YRu2Zn3 (P6/mmm) by r2SCAN meta-GGA -> shortest Zn–Zn distance 2.58 Å, Ru–Zn nearest-neighbor distance 2.60 Å, Y–Ru nearest-neighbor distance 2.98 Å
La5Sb4S (I4/m) by r²SCAN+rVV10 -> La–S nearest-neighbor distance 3.10 Å, La–Sb nearest-neighbor distance 3.19 Å
Zr6PdAl2 (P-62m) by r2SCAN meta-GGA -> Zr–Pd nearest-neighbor distance 2.72 Å, Zr–Al nearest-neighbor distance 2.97 Å
Sc6NiRh2 (Fmmm) by r2SCAN meta-GGA -> Sc–Ni nearest-neighbor distance 2.77 Å, Sc–Rh nearest-neighbor distance 2.77 Å
RbBBr4 (Pmn21) by r²SCAN+rVV10 -> B–Br nearest-neighbor distance 2.02 Å, Rb–Br nearest-neighbor distance 3.30 Å
Na4Ce3BiS8 (R-3m) by r2SCAN meta-GGA -> Bi–S nearest-neighbor distance 2.84 Å, Ce–S nearest-neighbor distance 2.85 Å, Na–S nearest-neighbor distance 2.95 Å
CsIn2NpI6 (R3) by r²SCAN+rVV10 -> Np–I nearest-neighbor distance 3.10 Å, In–I nearest-neighbor distance 3.35 Å, Cs–I nearest-neighbor distance 3.74 Å
LaNbIr2Al (I-4m2) by r2SCAN meta-GGA -> Ir–Al nearest-neighbor distance 2.59 Å, shortest Ir–Ir distance 2.59 Å, Nb–Ir nearest-neighbor distance 2.59 Å, La–Ir nearest-neighbor distance 3.26 Å
hafnium(IV) telluride (HfTe2) (P63mc) by r²SCAN+rVV10 -> Hf–Te nearest-neighbor distance 2.88 Å
LiHf2Al9 (P4/mmm) by r2SCAN meta-GGA -> shortest Al–Al distance 2.80 Å, Li–Al nearest-neighbor distance 2.80 Å, Hf–Al nearest-neighbor distance 2.86 Å
YAl (Cmcm) by r2SCAN meta-GGA -> shortest Al–Al distance 2.70 Å, Y–Al nearest-neighbor distance 3.05 Å
LaCoSi2 (Cmcm) by r2SCAN meta-GGA -> Co–Si nearest-neighbor distance 2.29 Å, La–Si nearest-neighbor distance 3.11 Å
Ti3CrRu4 (P4/mmm) by r2SCAN meta-GGA -> Cr–Ru nearest-neighbor distance 2.63 Å, Ti–Ru nearest-neighbor distance 2.63 Å
Cs3Eu4Cl12 (Im-3) by r²SCAN+rVV10 -> Eu–Cl nearest-neighbor distance 2.79 Å, Cs–Cl nearest-neighbor distance 3.58 Å
Sc6ZnP2 (P-62m) by r2SCAN meta-GGA -> Sc–Zn nearest-neighbor distance 2.70 Å, Sc–P nearest-neighbor distance 2.72 Å
LiWMoO3(PO4)2 (Cm) by r²SCAN+U -> P–O nearest-neighbor distance 1.50 Å, Mo–O nearest-neighbor distance 1.68 Å, W–O nearest-neighbor distance 1.71 Å, Li–O nearest-neighbor distance 1.92 Å